Calculated properties

Task: estimate the r2SCAN result for Ag2CuVO4 (Cc).
Answer: crystal density 6.15 g/cm3, energy above the convex hull of competing phases 33 meV atom⁻¹ and crystal binding energy relative to isolated atoms 4.53 eV atom⁻¹